Calculated properties

Crystal & Space group & System & Functional & Remark & Result \\
\hline
near-interfacial C atom occupying one Si site in a stack of SiO2 on the polar planes of 4H-SiC & - & 1.3 Å into the amorphous SiO2 from interface 2, the C face, (000-1), of 4H-SiC against SiO2, at a site bonded to 4 O, Fermi level at the VBM of 4H-SiC, against graphite and Si & HSE06 & one site in one model; involves a charge that breaks a bond of the interface's own; not checked against measurements & formation energy for a defect charge of -1 8.94 eV \\
interstitial O2 in amorphous Ga-Zn-O (Ga:Zn = 1:1) & - & at a site beside a void where it rests at charge 0 as a triplet O2 molecule, with O bonded to Zn at 2.33 Å, and O bonded to no metal & DD-PBE0 & a learned potential made the glass; not checked against measurements, and a related check on crystals missed; one site in one model; includes a lasting rearrangement of the glass & effective correlation energy U_eff 0.60 eV \\
hydroxylated α-Al2O3(0001), with 15.3 bridging OH per nm² & - & ordered monolayer of the aminosilane C15H36N2Si (O-H* + R-SiMe2(NMe2) → O-SiMe2R* + HNMe2, R = 11-aminoundecyl), 3.41 molecules per nm², 2 per cell & rev-vdW-DF2 & not checked against measurements & per-molecule reaction energy ΔEr (from the uncoated surface and gaseous reactant, ΔEr < 0 favorable) -0.18 eV; grafting energy per unit area from the vapour onto the ungrafted surface (negative = favourable) -0.6 eV/nm² \\
4H-SiC & - & N substituting for C next to O substituting for C, on the hexagonal site of C and the quasi-cubic site of C, net spin 0 μB at charge +1 and 1 μB at charge 0, in a metastable form at charge +1 & r2SCAN & one charge is never the lowest (negative U); from an extrapolated curve; such values missed their lab check & relaxation energy in charge state 0, from the equilibrium geometry of charge state +1 0.71 eV; Huang-Rhys parameter for charge state 0, from the relaxed geometry of charge state +1 19 \\
single oxygen vacancy near the interface between (100)-oriented orthorhombic HfO2 and the amorphous Al2O3 beneath it & - & 0.0 Å into the amorphous Al2O3 from interface 1, total charge +1, reaction: H in the O vacancy → the vacancy + H on a nearby anion & HISS & one path at one site in one model; the products have a lower arrangement; not checked against measurements & reverse activation energy 0.15 eV; reaction energy 2.85 eV \\
oxygen-deficient ferroelectric o-phase HfO2 (Pca2_1), uncompensated, O-site vacancy fraction 3.12% & - & (001) film at -2% biaxial strain, Hf32O62 cell, uniform polarization reversal with oxygen crossing the cation planes, through Pbcm & r2SCAN & the same calculation in r2SCAN+rVV10 missed its lab check; real films switch at far lower fields & intrinsic Ec from the steepest slope of the path (forward) 21.5 MV/cm; intrinsic coercive field from the maximum slope of the switching path, backward 21.2 MV/cm \\
unpassivated (10-10) face of wurtzite ZnO & - & ordered monolayer of the amine C6H7N (R-NH2 → RNH2*, R = phenyl) & BEEF-vdW on rev-vdW-DF2 geometries & not checked against measurements; a small difference, which magnifies errors & ΔE_rxn per additional molecule for a coverage change from 2.39 to 2.98 nm⁻² (exothermic if negative) -1.4 eV; ΔE_rxn per additional molecule for a coverage change from 2.98 to 3.98 nm⁻² (exothermic if negative) -1.0 eV \\
MgO & Fm-3m & Re on Mg's site, net spin 1 μB at charge 0 and 0 μB at charge -1 & r2SCAN & such energies were too low in their lab check & vertical optical transition energy for electron ionization at q = -1 2.07 eV; vertical emission energy for radiative hole capture at charge state -1 3.62 eV \\
Mg-Ge co-doped wurtzite GaN with 8.33% Mg and 8.33% Ge on the cation sites & - & stress-free, one quasi-random Ga40Mg4Ge4N48 cell, lowest unconstrained path found for polarization reversal in 48 formula units & HSE06 on r2SCAN+rVV10 geometries & - & calculated bandgap (at the transition state) 2.80 eV \\
elementary step C2H6* → C2H5* + H* on the Si-terminated (210) surface of HfSi (cell with b < c < a) & - & - & r2SCAN+rVV10//rev-vdW-DF2 & not checked against measurements & reaction energy at infinite separation of the adsorbed species 0.66 eV \\
amorphous oxide with a metal composition of In:Ga:Zn = 10:1:1 & - & O atom (bonded to 4 In at 2.09 to 2.30 Å) (the higher in coupling of 2 such), defect-free, quenched sample 6 & HSE06 on r2SCAN geometries & such values missed their lab check; a learned potential made the glass & C_Q (e²qQ/h) of ¹⁷O 3.02 MHz \\
monoclinic HfO2 & P21/c & S on O's site next to a vacancy of O, on the O site with 3 Hf neighbours at a mean 2.08 Å and the O site with 3 Hf neighbours at a mean 2.08 Å, net spin 0 μB at charge 0 and 1 μB at charge -1, in a metastable form at charge 0 & DD-r2SCAN & one charge is never the lowest (negative U); from an extrapolated curve; such values missed their lab check & relaxation energy in charge state -1, from the equilibrium geometry of charge state 0 0.85 eV; Huang-Rhys parameter for charge state -1, from the relaxed geometry of charge state 0 27 \\
SnCu3 & Pmmn, no. 59 & D0a structure, axes b < c < a, in tension along [001], other stresses relaxed & r2SCAN & - & strain energy at 15% tensile strain 53.7 meV atom⁻¹; strain energy at 16.2% tensile strain 60.8 meV atom⁻¹; strain energy at 17.5% tensile strain 67.9 meV atom⁻¹ \\
MoP & P-6m2, no. 187 & Zn diffusion via vacancies, on P's site, paired with a vacancy of P & r2SCAN & not checked against measurements; activation energies built on it missed their lab check & Em in the (001) plane 1.95 eV; upper bound on the barrier to 3D long-range migration, Em 4.50 eV; highest saddle-point energy for solute jumps, relative to the most stable solute–vacancy pair 1.31 eV \\
CoSi2 & Fm-3m, no. 225 & He(i) diffusion, on the way He takes a site of Co and pushes that atom out, under 1 bar of He, as if the solution stayed dilute and no compound formed & PBEsol + harmonic transition-state theory on rescaled r2SCAN geometries and vibrations & not checked against measurements; one saddle of the network is mostly a move of host atoms, with an assumed prefactor & log₁₀[Φ/(atoms m⁻¹ s⁻¹)] at 100 °C -42.1; log₁₀[Φ/(atoms m⁻¹ s⁻¹)] at 400 °C -16.1; log₁₀[Φ/(atoms m⁻¹ s⁻¹)] at 800 °C -4.0 \\
vacant N site near the boundary between HfO2 and GaN(0001) & - & 0.9 Å into the GaN from interface 2, the N face, (000-1), of GaN against HfO2, at a site bonded to 3 Ga + 1 Hf & HISS & one site in one model; a metastable level in HSE06; the same calculation in HSE06 missed its lab check & Et − Ev (+1/0), GaN 3.35 eV; Et − Ev (0/-1), GaN 3.09 eV; Et − Ev (-2/-3), GaN 3.84 eV \\
diamond (C) & - & Be at a substitutional site next to O at a substitutional site, charge +1, spin 1/2, about Cs symmetry, nucleus: C with 4 C at 1.53 to 1.55 Å, 2.42 Å from the atom with the most spin & HSE06 & - & ¹³C isotropic hyperfine parameter a_iso 15.7 MHz; ¹³C anisotropic hyperfine parameter b (A∥ = a + 2b) 5.02 MHz; local spin population from Voronoi analysis 0.035 electrons; atomic s spin population ρs (PAW sphere) 0.003 electrons; l = 1 component of the spin population in the atom's PAW sphere 0.026 electrons \\
W(110) with no preadsorbed species & - & band of the C-C stretch of CH bonded to two C and W (mixed with the bend of CH bonded to two C and two W; bend of CH bonded to two C and W; the highest in wavenumber of 3 such; one mode per cell) at the reacting site after the step aniline → NHPh* + H* (aniline dissociates at a bond to H), 1.1 nm² cell & r2SCAN+rVV10 & such values missed their lab check in r2SCAN+rVV10; the product may have lower forms & harmonic vibrational frequency 1400 cm^-1; ω_harm (D in place of H) 1353 cm^-1 \\
2H-MoTe2 & - & H interstitial & r2SCAN+rVV10 with HSE06 band edges & - & no-phonon line energy for hole trapping by the defect in charge state 0 0.99 eV; lattice reorganization energy λ (h⁺ capture, initial q = 0) 0.31 eV; average vibrational quantum for hole capture by a center of charge 0 20 meV; Huang–Rhys factor (lower bound) for hole capture in the 0 charge state 15.8; classical barrier ΔEb for non-radiative hole capture in the 0 charge state 0.37 eV; spectral width of the emission at T = 300 K (h⁺ capture, initial q = 0) 0.30 eV \\
cyclo[CCCHCHCHCH]* → cyclo[CCCCHCHCH]* + H* on Rh(100) & - & - & rev-vdW-DF2 & - & transition-state C–H bond length for the bond being broken 1.83 Å; absolute value of the transition-state imaginary frequency, frozen slab 282 cm^-1; net Bader charge of the adsorbate at the transition state -0.46 e; zero-point energy correction to the forward activation energy -0.23 eV \\
non-crystalline InGaZnO4 formed by cooling at 3 kelvin per picosecond & - & O atom (bonded to 1 In and 2 Ga; 3.44 Å from the defect) at interstitial H (charge -1; as a hydroxyl; nearest metals Ga at 2.4 Å, Zn at 2.4 Å, In at 2.5 Å, In at 2.8 Å and Ga at 3.3 Å) & HSE06 on r2SCAN geometries & such values missed their lab check; a learned potential made the glass; it may ionize in a larger cell; metals trap two of the electrons, and in HSE06 such forms are almost never as stable as charge +1; includes a lasting rearrangement of the glass & C_Q (e²qQ/h) of ¹⁷O 4.69 MHz \\
the reaction Ti(CH3)(NH3)Cp2* → Ti(CH3)Cp2* + NH3* on N/Ti-terminated TiN(100) & - & - & RPBE//rev-vdW-DF2 & - & activation barrier relative to the adsorbed reactant 0.44 eV \\
amorphous In-Ga oxide (In:Ga = 1:2) & - & O atom (neighbours Ga at 1.83 Å (which has 3 O), Ga at 1.85 Å (4 O), Ga at 2.19 Å (4 O); 1.78 Å from the defect) at an O vacancy holding one H (charge 0; as H on metal; the missing O was bonded to 3 Ga; nearest metals Ga at 1.6 Å, Ga at 2.2 Å, Ga at 2.6 Å, Ga at 2.8 Å and Ga at 3.1 Å) & HSE06 on r2SCAN geometries & a learned potential made the glass; this form is never the stable one in HSE06 & s contribution to the local spin moment in the PAW sphere 0.006 electrons; p contribution to the atom's net spin in its projector augmented-wave (PAW) sphere 0.079 electrons \\
Si & Fd-3m, no. 227 & Co interstitial at the (111) intrinsic stacking fault, charge +1 & PBEsol on r2SCAN geometries & not checked against measurements; an electronic state is unsure & segregation energy at the lowest-energy site in the fault (negative = bound) -0.424 eV; ΔE_seg at the r2SCAN-preferred site near the fault (not the lowest-energy site in the present method), negative if bound 0.004 eV \\